With r2SCAN, we obtain for antiperovskite La3InO (space group Pm-3m) (at 0.5 GPa) a calculated bandgap energy of 0.00 eV. In the lab, La3InO (perovskite, Pm-3m) at ambient pressure shows a band gap of 0 eV (a metal, no gap).
Calculations on In5As2Sb3 (space group R3m) (+1.5% (11-20) biaxial strain) with BEEF-vdW yield a calculated bandgap energy of 0.00 eV. Measurements on unstrained InAs0.4Sb0.6 (alloy, F-43m) find an optical gap of 0.1 eV (298 K, approximate composition of gap minimum; may be raised by Moss-Burstein shift, optical absorption).
With r2SCAN, we obtain for TlGaF4 (thallium gallium fluoride) (space group P4/mmm) (fixed CsGaF4 cell) (remark: doubtful: two programs disagree under PBEsol) a calculated Eg^dir of 5.033 eV.
Calculations on TaTi5C3 (tantalum titanium carbide) (space group P31m) with SG4 yield a volume per atom of 13.0 Å^3/atom.
Calculations on AlBAs2 (space group R3m) (+1% (0001) biaxial strain) with PBEsol0 yield a calculated Eg^dir of 1.830 eV.
Calculations on Ti6W3Ni2Pd (space group Immm) with r2SCAN+rVV10 yield a formation enthalpy of -0.20 eV/atom.
With HSE06, we obtain for MgTiPd2 (space group Fm-3m) a formation enthalpy of -0.70 eV/atom.
With HSE06, we obtain for PbO2 (lead oxide) (space group C2/m) ([010] axis strained uniaxially by +3%) (remark: doubtful) a calculated bandgap energy of 0.68 eV. Experiment gives unstrained PbO2 (β, P42/mnm) an optical gap of 1.7 eV.
With PET-OMAD-S (machine-learned potential), we obtain for InAlGaP3 (indium aluminum gallium phosphide) (space group Cc) a formation enthalpy of -0.38 eV/atom.
Calculations on Ga2Al3P3As2 (space group R3m) (+1% (0001) biaxial strain) with GFN1-xTB (tight binding) yield a ΔE vs. the undeformed cell of 1.898 meV per atom and an average in-plane stress (tensile positive) of 1.351 GPa.
Calculations on BaPbSe2 (barium lead selenide) (space group P63/mmc) with PBEsol (remark: without LO-TO splitting) yield a highest phonon wavenumber at q = 0 (without LO–TO splitting) of 167 1/cm.
With r2SCAN, we obtain for Li6PO5I (space group F-43m) a conduction-band effective mass of 0.52 m_e.
With HSE06, we obtain for HgCdTe2 (mercury cadmium telluride) (space group P3m1) (fixed PbCdTe2 cell) a calculated bandgap energy of 0.24 eV.
Calculations on In2NSb (space group P3m1) with PBEsol (remark: doubtful) yield a D(E) averaged from about 0.4 eV below to about 0.4 eV above EF of 0.382 states/eV per atom.
With PBEsol, we obtain for Ga2AlPSb2 (space group Imm2) (remark: doubtful: the gap is so narrow that the bands may be inverted) a mh* (harmonic average over directions) of 0.083 m_e.
With PBEsol, we obtain for LiZnP (lithium zinc phosphide) (space group P63mc) a bulk modulus K of 72 GPa.
With PBEsol, we obtain for KNaMg2As2 (potassium sodium magnesium arsenide) (space group P4mm) a formation enthalpy of -0.64 eV/atom.
With PET-OMat-S (machine-learned potential), we obtain for Sn5SeTe4 (space group C2/m) a volume per atom of 31.8 Å^3/atom.
With MS1, we obtain for Mg5STe4 (space group R3m) a conduction-band effective mass of 0.29 m_e.
With PET-OMat-S+D3(BJ) (machine-learned potential), we obtain for In2Al2PAs3 (space group R3m) (+2.25% [1-100]/[11-20] shear strain) (remark: without LO-TO splitting) a highest phonon wavenumber at q = 0 (without LO–TO splitting) of 369 1/cm.
Calculations on YZrP2 (yttrium zirconium phosphide) (space group R-3m) with rMS-RPBEl yield a volume per atom of 20.5 Å^3/atom.
With PET-OMAD-S (machine-learned potential), we obtain for ZnIn2Se4 (space group P-42m) a C44 of 27.73 GPa, a Hill-averaged Poisson ratio of 0.283, an aggregate compressional wave velocity VP of 3.405 km s⁻¹, a polycrystalline shear wave velocity of 1.873 km s⁻¹ and an elastic-constant Debye temperature TD of 208.3 K.
Calculations on TaWSe3S (space group Pm) (-0.75% (001) biaxial strain) with HSE06+D3(BJ) yield a volume per atom of 18.7 Å^3/atom.
Calculations on intermetallic Ta2ZnGa3 (space group R-3m) with r2SCAN yield a D(E) averaged from about 0.2 eV below to about 0.2 eV above EF of 0.218 states/eV per atom, a free-carrier plasma energy averaged over all directions of 4.357 eV, a ħω_p,ab of 4.437 eV, a c-axis Drude plasma frequency of 4.192 eV, an orientationally averaged ρλ figure of merit of 20.30 10⁻¹⁶ Ω m² and a basal-plane ρλ of 19.81 10⁻¹⁶ Ω m².